| Compound | System | Method | Integrated spin magnetization in the atom's Voronoi volume [electrons] |
|---|---|---|---|
| 4H-SiC | Si-site vanadium adjacent to C-site Cl, 4H polytype, charge 0, spin 1, on the quasi-cubic site of C and the quasi-cubic site of Si, about Cs symmetry, nucleus: V with 4 C at 1.98 to 2.46 Å and 1 Cl at 2.35 Å, part of the defect and with the most spin | DD-PBE0 on HSE06 geometries | 1.759 |